Calculated properties

## Ti(NH2)Cl* → Ti(HCl)(NH)* on N/Ti-terminated TiN(100)
RPBE//rev-vdW-DF2 results
activation energy from the adsorbed reactant: 2.92 eV

## diamond cubic Si [Fd-3m], interstitial Al
HSE results
nearest-neighbour Al–Si distance, charge state +2: 2.47 Å

## CH3NH2–ScSi(010) adsorption system (scandium/silicon surface termination, Miller indices in the c < a < b setting)
optB88-vdW//rev-vdW-DF2 results
remark: the same calculation in rev-vdW-DF2 missed its lab check; the program warned about an electronic state
surface binding energy of the adsorbate, Eb (negative if bound): -1.21 eV
formation energy referenced to gas-phase CH4, NH3 and H2: -0.18 eV

## gas-phase proton-transfer reaction MoOCl4 + N2H4 → MoO(NH2NH)Cl3 + HCl
transition-state theory with Eckart tunneling on PW6B95-D3(BJ)//ωB97X-D3(BJ) results
remark: the same calculation in ωB97M-V missed its lab check on rates; overstated, as the saddle lies below the reactants
log₁₀ of the second-order rate constant (cm³ molecule⁻¹ s⁻¹) in the infinite-pressure limit at 100 °C: -11.5
log₁₀ of the second-order rate constant (cm³ molecule⁻¹ s⁻¹) in the infinite-pressure limit at 200 °C: -12.2
log₁₀ of the second-order rate constant (cm³ molecule⁻¹ s⁻¹) in the infinite-pressure limit at 300 °C: -12.6
log₁₀ of the second-order rate constant (cm³ molecule⁻¹ s⁻¹) in the infinite-pressure limit at 400 °C: -12.9

## dissociative electron capture by gaseous SnH2(CO) to give SnH(CO)⁻ and atomic hydrogen
B2GP-PLYP-D3(BJ)//ωB97X-D3(BJ) results
remark: not checked against measurements
thermochemical threshold Eth(0 K): 1.24 eV

## bare tungsten(110), reaction Ru(cymene)(chd) → RuC16H20* + H* + H* (in which further bonds part too; Ru(cymene)(chd) = (1,3-cyclohexadiene)(p-cymene)ruthenium), in-plane cell area 1.13 nm²
r2SCAN+rVV10 results
remark: this method missed its lab check on barriers; from a constrained structure, not a true saddle
ETS relative to the separated reactants: -3.88 eV

## uncoated Cu2O(111) substrate, ordered monolayer of the sulfonic acid C4H10O3S (R-SO3H → RSO3* + H*, R = butyl, H* on a surface anion)
rev-vdW-DF2 results
remark: not checked against measurements; a non-stoichiometric surface may be more stable; a small difference, which magnifies errors; at one density or more, not every molecule is bonded to the surface; at one density or more, protons moved, so the layer isn't quite the equation's product; at one density or more, includes a rearrangement of the surface
ΔE_rxn per additional molecule for a coverage change from 3.23 to 4.84 nm⁻² (exothermic if negative): -0.8 eV

## CH2NH2(ads) → CH2NH(ads) + H(ads) on the Ru(10-11) surface
harmonic transition-state theory on RPBE//rev-vdW-DF2 results
log10 of the forward rate constant in s⁻¹ at 200 °C: 4.6
log10 of the forward rate constant in s⁻¹ at 300 °C: 6.0
log10 of the forward rate constant in s⁻¹ at 400 °C: 7.1
log10 of the site-normalized backward rate constant in s⁻¹ at unit coverages, 300 °C: 1.0